First-principles data

monoclinic ordered Al₀.₂₅Ga₀.₇₅P₀.₇₅As₀.₂₅ [Pm] was studied in r2SCAN meta-GGA (remark: without LO-TO splitting), where its highest zone-center phonon frequency equals 439 cm-1.

Within DFT (PBEsol), monoclinic ordered Al₁.₅Ga₀.₅S₂Se [Cm] is found to have an elastic Debye temperature of 290.2 K.

orthorhombic VLi₂NaS₂Se₂ [Cmm2] was studied in vdW-DF2 (remark: doubtful), where its hole mass (harmonic mean over directions) equals 2.557 m_e.

Within rVV10, rhombohedral tellurium disulfide (TeS₂) [R-3m] (biaxially strained by -1% in the (0001) plane) is found to have a calculated smallest direct gap of 0.326 eV.